Calculated properties

Within harmonic transition-state theory on r²SCAN+rVV10//rev-vdW-DF2, the reaction CH2CH* + O* → CH2C* + OH* on Co(0001) (remark: the same calculation in rev-vdW-DF2 missed its lab check on barriers) is found to have a log10 of the forward rate constant in s⁻¹ (200 °C, per site at unit coverages) of 3.9, a log10 of the forward rate constant in s⁻¹ (300 °C, per site at unit coverages) of 5.5, a log10 of the forward rate constant in s⁻¹ (400 °C, per site at unit coverages) of 6.7 and a log10 of the backward rate constant in s⁻¹ (300 °C, per site at unit coverages) of 4.6.
a free-standing (010) film of 6 cation layers cut from polar orthorhombic (Pca21) Hf0.5Zr0.5O2 (polar axis c, Hf and Zr in alternate planes, with 1 HCl taken up on each face per 27 Å² cell) was studied in r²SCAN+rVV10 (remark: not checked against measurements), where its mean bond length of Cl bound to 2 cations (at the surface) equals 2.73 Å, its mean Bader charge of Cl bound to 2 cations (at the surface) equals -0.69 e, its mean bond length of O bound to 2 cations (at the surface) equals 1.94 Å, its mean Bader charge of O bound to 2 cations (at the surface) equals -1.17 e, its mean bond length of O bound to 4 cations (at the surface) equals 2.20 Å and its mean Bader charge of O bound to 4 cations (at the surface) equals -1.36 e.
Within HSE06, F_N-V_Ga in wurtzite GaN in P63mc (charge +2, spin 3/2, about Cs symmetry, nucleus: N with 4 Ga at 1.94 to 1.96 Å, 2.98 Å from the atom with the most spin, mean of 2 alike) (remark: a state with opposed spins is lower; the ground state is unsure) is found to have an isotropic ¹⁴N hyperfine coupling a of 1.64 MHz, an axial ¹⁴N hyperfine coupling b (A∥ = a + 2b) of 0.82 MHz, a quadrupole coupling eQVzz/h of ¹⁴N of 0.13 MHz, a field-gradient asymmetry η of 0.75, a net spin on the atom (in its Voronoi cell) of 0.043 electrons and a net s spin on the atom (in its PAW sphere) of 0.002 electrons.
HfPtAl in P-62c (r2SCAN lattice parameters and atomic positions) was studied in HSE06, where its product ρλ of resistivity and mean free path (constant mean free path, along a) equals 54.6 ×10⁻¹⁶ Ω m², its product ρλ of resistivity and mean free path (constant mean free path, along c) equals 18.8 ×10⁻¹⁶ Ω m² and its product ρλ of resistivity and mean free path (constant mean free path, from the conductivity's mean over directions) equals 33.4 ×10⁻¹⁶ Ω m².